First-principles data

| compound | space group | system | functional | result | experiment |
|---|---|---|---|---|---|
| Li3CaCuN2 | Imma | - | r2SCAN | shear modulus 43 GPa; Young's modulus 107 GPa | - |
| BiCl3 | R3m | - | AFQMC on cohesion (with the RPA's size correction) | cohesive energy by AFQMC 2.74 eV per atom; share of the cohesive energy that comes from correlation 54.4 % | BiCl3 (phase not stated): cohesive energy 2.47 eV per atom (heats of formation) |
| gamma′-Cu3Al | - | (001) facet | r2SCAN | work function 4.76 eV | - |
| Cd2SnSiP4 | I-4 | - | r2SCAN | electronic permittivity by r2SCAN 10.04 | - |
| K2CaBr4 | Pbam | (001) facet | r2SCAN | surface energy 0.25 J/m2 | - |
| BiMnO(AsO4) | P-1 | - | PBEsol+DMFT at 600 K, paramagnetic | largest instantaneous local moment along one axis by DMFT 4.87 μB; paramagnet's largest lasting local moment along one axis by DMFT 4.85 μB; gap of the paramagnet by DMFT 3.42 eV | - |
| ferroelectric cesium dihydrogen arsenate | - | - | r²SCAN+rVV10 | bulk modulus 27 GPa | - |
| Zn2Fe3CrO8 | R-3m | - | r²SCAN+U | computed least direct gap 1.98 eV | - |